{"compound": "Co2Si-type Pd2Sn", "system": "Bi replacing Sn, 1 in 8", "method": "r²SCAN", "substitution energy [eV]": 1.15}
{"compound": "Cs2NiBrCl5", "space_group": "I4mm, #107", "system": "Te replacing Br, 1 in 4", "method": "r²SCAN", "remark": "doubtful", "substitution energy [eV]": -1.98}
{"compound": "Pd3TlH", "space_group": "Pm-3m, #221", "system": "Ge replacing Tl, 1 in 7", "method": "SevenNet-0 (machine-learned potential)", "substitution energy [eV]": -0.33}
{"compound": "K2NiF4-type calcium orthosilicate", "system": "Ag replacing Ca, 1 in 10", "method": "rSCAN", "remark": "doubtful: it includes the strain energy of another functional's geometry", "substitution energy [eV]": 7.69}